Computed values

P on Pt's site at the intrinsic stacking fault on (111) in Pt in Fm-3m was studied in r²SCAN (remark: not checked against measurements; a lower structure may be missing), where its E_seg at the site nearest the fault plane, negative for binding equals -0.205 eV.
Within r2SCAN+rVV10//rev-vdW-DF2, adsorbed CH3NC(CH)N on θ-CuAl2(101) with mixed Al/Cu termination (remark: the same calculation in rev-vdW-DF2 missed its lab check) is found to have a formation energy w.r.t. CH4(g) + NH3(g) + H2(g) of 3.25 eV.